the aqueous cleavage of the Ga-P bond of Ga(OH)2(H2O)-PH2 (a cluster model of GaP) by HF, 6 further explicit waters, etchant at 1 mol/L, a path on which the metal first binds the new group by ωB97M-V/SMD//B3LYP-D4 (remark: this method missed its lab check; includes the metal's uptake of water; the metal may hold too few waters) -> electronic energy ΔE of the prereaction complex referenced to the free reactants -96.8 kJ/mol, electronic energy change from the separated reactants to the first transition state (forming the Ga-F bond) -65.2 kJ/mol, first-intermediate electronic energy (after the metal binds a new group other than water, before bond cleavage) referenced to the reactants at infinite separation -108.0 kJ/mol, electronic energy of the transition state involving 2 hydrogen transfers (TS2) referenced to the infinitely separated reactants -27.7 kJ/mol, relative electronic energy of intermediate 2 with the bond uncleaved and a new ligand other than water at the metal center (separated reactants = 0) -89.3 kJ/mol, electronic energy of the gallium–phosphorus bond cleavage transition state (TS3) referenced to the infinitely separated reactants -90.1 kJ/mol
HF-induced B–O bond rupture in aqueous solution for the borosilicate glass model BF₂-OSi(OH)₃, 3 additional explicit H₂O, etchant at 1 mol L⁻¹, associative reaction path by ωB97M-V/SMD//B3LYP-D4 (remark: this method missed its lab check) -> electronic energy ΔE of the prereaction complex referenced to the free reactants -44.4 kJ/mol, Eel(TS1) − Eel(separated reactants) for B–F bond formation with H transfer -42.4 kJ/mol, ΔE_elec of the intermediate (adduct) vs. separated reactants -112.1 kJ/mol, electronic energy of the post-reaction complex with respect to the separated reactants -104.5 kJ/mol
SiON wet-etch step in which H₃PO₄ cleaves the Si-O bond of the model cluster Si(NH₂)(OH)₂-OSiH₃ in water, 3 additional explicit H₂O, etchant at 1 mol L⁻¹, associative reaction path by ωB97M-V/SMD//B3LYP-D4 (remark: this method missed its lab check) -> electronic energy ΔE of the prereaction complex referenced to the free reactants -75.7 kJ/mol, electronic energy ΔE of the first intermediate (an adduct) with the separated reactants as zero -119.6 kJ/mol, electronic energy ΔE of the second TS (transfer of H) measured from the separated reactants -56.9 kJ/mol, Eel(INT2, adduct) − Eel(separated reactants) -65.6 kJ/mol, electronic energy of the silicon–oxygen bond cleavage transition state (TS3) referenced to the infinitely separated reactants -49.0 kJ/mol, electronic energy of the post-reaction complex with respect to the separated reactants -55.7 kJ/mol
aqueous reaction Si(NHSiH₃)₂(OH)-NHSiH₃ + OH⁻ (Si–N scission, SiN_x cluster model), 3 additional explicit H₂O, etchant at 1 mol L⁻¹, associative reaction path by ωB97M-V/SMD//B3LYP-D4 (remark: this method missed its lab check) -> electronic energy ΔE of the prereaction complex referenced to the free reactants -72.1 kJ/mol, electronic energy change from the separated reactants to the first transition state (forming the Si-O bond) -27.0 kJ/mol, electronic energy ΔE of the first intermediate (an adduct) with the separated reactants as zero -64.7 kJ/mol, electronic energy ΔE of the second TS (transfer of H) measured from the separated reactants -27.6 kJ/mol, Eel(INT2, adduct) − Eel(separated reactants) -37.9 kJ/mol, electronic energy of the silicon–nitrogen bond cleavage transition state (TS3) referenced to the infinitely separated reactants -34.6 kJ/mol
the aqueous cleavage of the Zn-O bond of Zn(OH)(H2O)2-OSn(OH)3 (a cluster model of an oxide of In, Ga, Zn or Sn, such as IGZO or ITO) by oxalic acid, 3 further explicit waters, etchant at 1 mol/L, a path on which the metal first binds the new group by ωB97M-V/SMD//B3LYP-D4 (remark: this method missed its lab check; includes the metal's uptake of water; the metal may hold too few waters; forms with a further bridge, which can be much lower, were left out) -> electronic energy ΔE of the prereaction complex referenced to the free reactants -209.0 kJ/mol, electronic energy change from the separated reactants to the first transition state (forming the Zn-O bond) -200.7 kJ/mol, first-intermediate electronic energy (after the metal binds a new group other than water, before bond cleavage) referenced to the reactants at infinite separation -230.6 kJ/mol, relative electronic energy of intermediate 2 with the bond uncleaved and a new ligand other than water at the metal center (separated reactants = 0) -213.9 kJ/mol, electronic energy of the zinc–oxygen bond cleavage transition state (TS3) referenced to the infinitely separated reactants -203.6 kJ/mol, electronic energy of the post-reaction complex with respect to the separated reactants -207.7 kJ/mol
NH₃-mediated hydrolytic cleavage of the Si–Si bond of the silicon model cluster Si(SiH₃)(OH)₂-SiH₃ in water, 3 additional explicit H₂O, etchant at 1 mol L⁻¹, associative reaction path by ωB97M-V/SMD//B3LYP-D4 (remark: this method missed its lab check) -> electronic energy ΔE of the prereaction complex referenced to the free reactants -48.8 kJ/mol, Eel(TS1) − Eel(separated reactants) for Si–O bond formation with H transfer -10.8 kJ/mol, ΔE_elec of the intermediate (adduct) vs. separated reactants -34.3 kJ/mol, electronic energy of the second transition state relative to the separated reactants (Si-Si breaks and H transfer) -21.4 kJ/mol, electronic energy of the post-reaction complex with respect to the separated reactants -151.1 kJ/mol
aqueous reaction Si(NH₂)(OH)₂-N(SiH₃)₂ + HF₂⁻ (Si–N scission, SiN_x cluster model), 3 additional explicit H₂O, etchant at 1 mol L⁻¹, associative reaction path by ωB97M-V/SMD//B3LYP-D4 (remark: this method missed its lab check) -> electronic energy ΔE of the prereaction complex referenced to the free reactants -70.7 kJ/mol, electronic energy change from the separated reactants to the first transition state (forming the Si-F bond) -38.6 kJ/mol, electronic energy ΔE of the first intermediate (an adduct) with the separated reactants as zero -97.0 kJ/mol, electronic energy of transition state 2, where the silicon–fluorine bond forms, relative to infinitely separated reactants -68.0 kJ/mol, Eel(INT2, adduct) − Eel(separated reactants) -108.3 kJ/mol, relative electronic energy of TS3 (H transfer, separated reactants set to zero) -49.9 kJ/mol
Si–H bond cleavage in SiH(SiH₃)₂-H (Si cluster model) by H2O in aqueous solution, model with 3 extra explicit waters, reacting associatively in pure water by ωB97M-V/SMD//B3LYP-D4 (remark: this method missed its lab check) -> electronic energy ΔE of the prereaction complex referenced to the free reactants -18.7 kJ/mol, TS1 electronic energy relative to infinitely separated reactants (Si-O bond forming, 2 H transfers) 78.6 kJ/mol, ΔE_elec of the intermediate (adduct) vs. separated reactants 79.7 kJ/mol, electronic energy of the second transition state relative to the separated reactants (Si-H breaks and 2 H transfers) 87.6 kJ/mol, electronic energy of the post-reaction complex with respect to the separated reactants -45.6 kJ/mol
the aqueous cleavage of the Si-Cl bond of Si(OSiH3)2(OH)-Cl (a cluster model of SiO2 with leftover Cl) by HF2⁻, 3 further explicit waters, etchant at 1 mol/L, direct path with no adduct by ωB97M-V/SMD//B3LYP-D4 (remark: this method missed its lab check) -> electronic energy ΔE of the prereaction complex referenced to the free reactants -45.3 kJ/mol, electronic energy of the transition state relative to the separated reactants (Si-F forms and Si-Cl breaks) -30.3 kJ/mol, electronic energy of the post-reaction complex with respect to the separated reactants -123.9 kJ/mol
Si–F bond breaking by HF-assisted water attack on the Si(OSiH₃)(OH)₂–F cluster model of fluorinated SiO₂ in aqueous media, 3 additional explicit H₂O, etchant at 1 mol L⁻¹, associative reaction path by ωB97M-V/SMD//B3LYP-D4 (remark: this method missed its lab check) -> electronic energy ΔE of the prereaction complex referenced to the free reactants -44.4 kJ/mol, Eel(TS1) − Eel(separated reactants) for Si–O bond formation with H transfer -3.0 kJ/mol, ΔE_elec of the intermediate (adduct) vs. separated reactants -20.3 kJ/mol, electronic energy of the second transition state (Si–F bond breaking with hydrogen transfer) with respect to the isolated reactants 2.1 kJ/mol, electronic energy of the post-reaction complex with respect to the separated reactants -21.9 kJ/mol
Ga–N bond cleavage in [Ga(OH)₃–NH₂]⁻ (a cluster model of GaN in alkaline solution) by aqueous HF₂⁻, plus 3 explicit H2O, etchant conc. 1 M, route beginning with attachment of the incoming group to the metal by ωB97M-V/SMD//B3LYP-D4 (remark: this method missed its lab check; continuum solvation is poor at so high a charge; includes the metal's uptake of water; the metal may hold too few waters) -> electronic energy ΔE of the prereaction complex referenced to the free reactants -120.8 kJ/mol, electronic energy change from the separated reactants to the first transition state (forming the Ga-F bond) -103.9 kJ/mol, ΔEel of the intermediate vs. separated reactants (scissile bond intact, new non-aqua ligand on the metal) -128.7 kJ/mol, electronic energy of the gallium–nitrogen bond cleavage transition state (TS2) referenced to the infinitely separated reactants -99.3 kJ/mol, electronic energy of the post-reaction complex with respect to the separated reactants -107.2 kJ/mol
hydrolysis of the Ge-H bond of GeH(SiH₃)₂-H (SiGe cluster model) in water, +3 explicit H2O, pure H2O, direct, no adduct by ωB97M-V/SMD//B3LYP-D4 (remark: this method missed its lab check) -> electronic energy ΔE of the prereaction complex referenced to the free reactants -19.3 kJ/mol, electronic energy of the transition state relative to the separated reactants (Ge-O forms, Ge-H breaks and 4 H transfers) 149.7 kJ/mol, electronic energy of the post-reaction complex with respect to the separated reactants 6.7 kJ/mol
aqueous cleavage of the Sn-O bond of Sn(CH3)(OH)2-OSn(OH)2CH3 (a cluster model of a tin-oxo resist) by HO2⁻ (keeping its O-O bond), plus 3 explicit H2O, etchant conc. 1 M, route beginning with attachment of the incoming group to the metal by ωB97M-V/SMD//B3LYP-D4 (remark: this method missed its lab check; includes the metal's uptake of water; the metal may hold too few waters; forms with a further bridge, which can be much lower, were left out) -> electronic energy ΔE of the prereaction complex referenced to the free reactants -106.5 kJ/mol, electronic energy change from the separated reactants to the first transition state (forming the Sn-O bond) -90.7 kJ/mol, first-intermediate electronic energy (after the metal binds a new group other than water, before bond cleavage) referenced to the reactants at infinite separation -102.5 kJ/mol, electronic energy of the transition state involving 2 hydrogen transfers (TS2) referenced to the infinitely separated reactants -77.3 kJ/mol, relative electronic energy of intermediate 2 with the bond uncleaved and a new ligand other than water at the metal center (separated reactants = 0) -126.1 kJ/mol, electronic energy of the post-reaction complex with respect to the separated reactants -99.2 kJ/mol
the aqueous cleavage of the Si-O bond of Si(OH)F2-OH by HF2⁻, 3 further explicit waters, etchant at 1 mol/L, associative path by ωB97M-V/SMD//B3LYP-D4 (remark: this method missed its lab check) -> electronic energy ΔE of the prereaction complex referenced to the free reactants -58.4 kJ/mol, electronic energy change from the separated reactants to the first transition state (forming the Si-F bond) -48.5 kJ/mol, electronic energy ΔE of the first intermediate (an adduct) with the separated reactants as zero -80.0 kJ/mol, electronic energy of the second transition state relative to the separated reactants (Si-O forms and H transfer) -45.0 kJ/mol, Eel(INT2, adduct) − Eel(separated reactants) -58.9 kJ/mol, E_elec of the Si–O cleavage/H-transfer transition state TS3 relative to the sum of the isolated reactant energies -44.9 kJ/mol
the aqueous cleavage of the Ga-N bond of Ga(OH)2(H2O)-NHGa(OH)2(H2O) (a cluster model of GaN) by F⁻, 3 further explicit waters, etchant at 1 mol/L, a path on which the metal first binds the new group by ωB97M-V/SMD//B3LYP-D4 (remark: this method missed its lab check; includes the metal's uptake of water; the metal may hold too few waters; forms with a further bridge, which can be much lower, were left out) -> electronic energy ΔE of the prereaction complex referenced to the free reactants -76.9 kJ/mol, electronic energy change from the separated reactants to the first transition state (forming the Ga-F bond) -52.9 kJ/mol, ΔEel of the intermediate vs. separated reactants (scissile bond intact, new non-aqua ligand on the metal) -101.6 kJ/mol, electronic energy of the gallium–nitrogen bond cleavage transition state (TS2) referenced to the infinitely separated reactants -42.6 kJ/mol, electronic energy of the post-reaction complex with respect to the separated reactants -104.0 kJ/mol
aqueous cleavage of the Si-O bond of Si(OH)2(O⁻)-OSiH3 (a cluster model of SiO2 in an alkali) by HF2⁻, 3 additional explicit H₂O, etchant at 1 mol L⁻¹, associative reaction path by ωB97M-V/SMD//B3LYP-D4 (remark: this method missed its lab check; continuum solvation is poor at so high a charge) -> electronic energy ΔE of the prereaction complex referenced to the free reactants -100.5 kJ/mol, electronic energy change from the separated reactants to the first transition state (forming the Si-F bond) -73.2 kJ/mol, ΔE_elec of the intermediate (adduct) vs. separated reactants -91.1 kJ/mol, electronic energy of the silicon–oxygen bond cleavage transition state (TS2) referenced to the infinitely separated reactants -50.7 kJ/mol, electronic energy of the post-reaction complex with respect to the separated reactants -81.2 kJ/mol